DFT results

An O atom (bonded to 3 In and 1 Ga at 1.87 to 2.47 Å) in amorphous In-Ga-Zn-O (In:Ga:Zn = 5:1:3) (defect-free quenched configuration #6) was studied in r2SCAN with semicore states (remark: such values missed their lab check; a learned potential made the glass), where its ¹⁷O quadrupolar coupling constant C_Q equals -2.64 MHz. Within ωB97M-V/SMD//B3LYP-D4, the aqueous oxidation of the Ge-H bond of GeH3-H by H2O2 with HF (3 further explicit waters, etchant at 1 mol/L, its parts already together, one-step oxidation) (remark: this method missed its lab check; B3LYP-D4 and ωB97M-V disagree, so the saddle may be misplaced; probably too high, as this functional overestimates saddles with a long O-O bond; ωB97M-V's barriers for Ge and SiGe are far above those from measured etch rates) is found to have a Gibbs free energy barrier at 25 °C (largest rise from the reactants or any preceding minimum) of 154.2 kJ mol⁻¹ and a log10 of the per-bond transition state theory rate in s⁻¹ at 25 °C with 1 M preformed etchant complex of -14.2. the elementary step SiH(CH3)3* → SiH(CH3)2* + CH3* on Ir(111) at an F precoverage of 11.6 nm⁻² (1.03 nm² of surface per periodic cell) was studied in optB88-vdW//rev-vdW-DF2 (remark: the same calculation in rev-vdW-DF2 missed its lab check on clean surfaces' barriers; any barrier to entering the layer is left out; only an estimate, as no saddle converged), where its ETS relative to the gas-phase reactant equals -1.60 eV. Interstitial phosphorus (P_i) in CoSi (P2_13, #198) (kick-out configuration with P on the Si site, in equilibrium with 1 bar P2, provided no compound precipitates) was studied in r2SCAN (remark: not checked against measurements), where its log₁₀ solubility of P (P/host atomic ratio) at 100 °C equals -72.1, its log₁₀ solubility of P (P/host atomic ratio) at 400 °C equals -42.0 and its log₁₀ solubility of P (P/host atomic ratio) at 800 °C equals -28.0. An O atom (bonded to 1 In and 2 Ga at 1.82 to 2.13 Å) in amorphous In-Ga oxide (In:Ga = 1:5) (defect-free, quenched sample 5) was studied in r2SCAN with semicore states (remark: such values missed their lab check; a learned potential made the glass), where its ¹⁷O quadrupolar coupling constant C_Q equals 6.46 MHz. The scandium–scandium complex (ScSi–ScSi) in 4H-SiC (4H polytype, charge -1, spin 1/2, on the quasi-cubic site of Si and the quasi-cubic site of Si, about C1 symmetry, nucleus: Sc with 4 C at 2.09 to 2.13 Å, part of the defect, 2.12 Å from the atom with the most spin) was studied in HSE06 (remark: not checked against measurements; the sign means little, as η is near 1), where its ⁴⁵Sc quadrupolar coupling constant CQ equals -12.2 MHz and its quadrupolar asymmetry parameter ηQ equals 0.97. An ordered monolayer of the amine C8H19N (R-NH2 → RNH2*, R = octyl) on clean (110) facet of RuO2 (5.1 molecules/nm², 2 per cell) was studied in BEEF-vdW on rev-vdW-DF2 geometries (remark: not checked against measurements; r2SCAN+rVV10's magnetism here may be an artefact; without spin, though the layer may be magnetic), where its ΔE_rxn per molecule (vs uncoated surface + gas, negative if favourable) equals -1.35 eV. the aqueous cleavage of the Si-O bond of Si(OSiH3)2(O⁻)-OSiH3 (a cluster model of SiO2 in an alkali) by HF with H3O⁺ (3 additional explicit water molecules, 1 M preassociated etchant, associative pathway) was studied in PBE0-D3(BJ)/SMD//B3LYP-D4 (remark: this method missed its lab check), where its Gibbs free energy barrier at 25 °C (largest rise from the reactants or any preceding minimum) equals 48.1 kJ mol⁻¹ and its log10 of the per-bond transition state theory rate in s⁻¹ at 25 °C with 1 M preformed etchant complex equals 4.4. An O atom (bonded to 2 Ga and 1 Zn; 3.24 Å from the defect) at an O vacancy holding one H (charge +1; as H on metal; the missing O was bonded to 2 In and 1 Ga; nearest metals Ga at 1.9 Å, In at 1.9 Å, In at 2.5 Å, Ga at 2.9 Å and Zn at 3.0 Å) in amorphous In-Ga-Zn-O (In:Ga:Zn = 2:3:1) was studied in r2SCAN (remark: not checked against measurements; a learned potential made the glass; without the cell's charged background, about 0.2 eV higher per unit of positive charge; with the core hole its sign may differ), where its initial-state contribution to the O 1s binding energy shift from the average over O atoms in the defect-free film equals 0.14 eV and its ΔEB(O 1s, initial state) with respect to the same site in the defect-free cell equals 0.10 eV. Within transition-state theory on rev-vdW-DF2//r2SCAN+rVV10, the etch step (*Ge)GeH2F + HCl(g) → *GeH + GeH2ClF(g) (HCl breaking the last Ge-Ge back bond) on H-Ge(111) surface with each top Ge atom singly terminated (computational cell spanning 1.25 nm² in the surface plane) (remark: r2SCAN+rVV10 missed its lab check on barriers) is found to have a log₁₀ of the barrier-crossing rate (s⁻¹ per free site) from the gas phase at 25 °C and 1 Torr of -13.9, a log₁₀ of the barrier-crossing rate (s⁻¹ per free site) from the gas phase at 250 °C and 1 Torr of -6.8, a log₁₀ of the barrier-crossing rate (s⁻¹ per free site) from the gas phase at 600 °C and 1 Torr of -2.9, a common logarithm of the rate coefficient in s⁻¹ for crossing the barrier from the adsorbed state at 25 °C of -9.2, a common logarithm of the rate coefficient in s⁻¹ for crossing the barrier from the adsorbed state at 250 °C of -0.2 and a common logarithm of the rate coefficient in s⁻¹ for crossing the barrier from the adsorbed state at 600 °C of 4.6. Within DD-PBE0 on HSE06 geometries, Ge on Mg's site in MgO (Fm-3m) (charge +1, spin 1/2, about Oh symmetry, nucleus: Ge with 6 O at 2.07 to 2.11 Å, part of the defect and with the most spin) (remark: this charge is never the stable one; the isotropic part lacks core polarization) is found to have an isotropic component of the germanium-73 hyperfine tensor of -1570 MHz and a ⁷³Ge anisotropic hf coupling A_aniso (A∥ = A_iso + 2A_aniso) of 0.00 MHz. NH3 on EtCp-precovered Ru(10-15) (1.8 EtCp/nm²) (1.69 nm² of surface per periodic cell) was studied in r2SCAN+rVV10//rev-vdW-DF2 (remark: the same calculation in rev-vdW-DF2 missed its lab check on clean surfaces), where its Ead (negative = bound) equals -1.09 eV.